DFT results

ωB97X-D3(BJ) gives gaseous NbCl5(OMe2) (name: pentachloro(dimethyl ether)niobium) a largest angle subtended at Nb by Cl and O of 179 degrees.